Simulation summary

Crystal  Symmetry  Case  Method  Result  observed
zinc-blende cadmium monosulfide  F-43m  P substituting for S, 1 out of 16  DFT-PBEsol  lattice constant a 5.833 Å; mean distance from the doped site to its 4 nearest neighbours 2.480 Å; change in volume per atom 0.046 %  -
3C-aluminium nitride  -  -  DFT-PBE  lattice constant a 4.406 Å; density 3.182 g/cm³; mean distance to the nearest neighbour 1.908 Å; shortest distance between two atoms 1.908 Å  a = 4.37 Å (zincblende); AlN (phase not stated): density = 3.26 g/cm³ (298 K, hexagonal)
ZrGeTe  P4/nmm  Hf substituting for Zr, 25% Hf  DFT-PBEsol  lattice constant a 3.858 Å; lattice constant c 8.445 Å; mean distance from the doped site to its 9 nearest neighbours 2.919 Å; change in volume per atom -0.557 %  -
rhombohedral Ti2NP  R-3m  -  DFT-PBE  lattice constant a 3.178 Å; lattice constant c 16.98 Å; density 4.720 g/cm³; mean distance to the nearest neighbour 2.234 Å; shortest distance between two atoms 2.137 Å  -
cubic PbGe  F-43m  Sb substituting for Ge, 1 out of 16  DFT-PBE  lattice constant a 6.487 Å; mean distance from the doped site to its 4 nearest neighbours 2.988 Å; change in volume per atom 1.768 %  -
rhombohedral AlB4N4P  R3m  Zn substituting for B (site 4 of 4), 1 out of 16  DFT-PBE  lattice constant a 2.802 Å; lattice constant c 35.90 Å; mean distance from the doped site to its nearest neighbour 1.827 Å; change in volume per atom 1.437 %  -
monoclinic Ag2Pd  C2/m  -  DFT-PBEsol  lattice constant a 9.339 Å; lattice constant b 2.830 Å; lattice constant c 7.934 Å; density 11.27 g/cm³; mean distance to the nearest neighbour 2.793 Å; β of the conventional cell 115.1 °  -
YSc4N5  C2/m  Mg substituting for Sc (site 2 of 2), 1 in 12  DFT-r2SCAN  lattice constant a 10.76 Å; lattice constant b 3.241 Å; lattice constant c 7.963 Å; mean distance from the doped site to its 6 nearest neighbours 2.324 Å; change in volume per atom -0.270 %  -